First-principles data

Q: What does r²SCAN give for LaAu4In3 (space group R-3m)?
A: The formation energy per atom is -0.49 eV per atom.

Task: estimate the r²SCAN result for YCu5Ga2 (space group Immm, No. 71).
Answer: yttrium 4d density of states at the Fermi energy per eV per yttrium atom 0.70, copper 3d density of states at the Fermi energy per eV per copper atom 0.11, gallium 4s density of states at the Fermi energy per eV per gallium atom 0.056 and gallium 4p density of states at the Fermi energy per eV per gallium atom 0.52

Task: estimate the r²SCAN result for La4MgAgZn2 (space group R-3m, No. 166).
Answer: lanthanum 5d density of states at the Fermi energy per eV per lanthanum atom 1.45, lanthanum 4f density of states at the Fermi energy per eV per lanthanum atom 0.11, silver 4d density of states at the Fermi energy per eV per silver atom 0.13 and zinc 3d density of states at the Fermi energy per eV per zinc atom 0.017

Task: estimate the r²SCAN result for SmRhIn2 (space group Cmcm, No. 63).
Answer: reflectance trough wavelength 570 nm and reflectivity at the dip 48 %